First-principles data

We ran r²SCAN+rVV10 on a surface Ru atom (bonded to O and 9 Ru, and to Cl of the adsorbate; 1.1 Å below the adsorbate-free surface's top heavy atom; one of 2 alike) beside intact adsorbed WCl5 on Ru(0001) with one hcp-bound O atom per four top-layer Ru atoms (2×2 periodicity) (0.99 nm⁻² coverage) and found that its bonded Ru–O distance is 2.02 Å, its shortest Ru–Ru bond is 2.57 Å, its longest Ru–Ru bond length is 2.85 Å and its Ru(surface)-Cl(adsorbate) bond distance is 2.46 Å.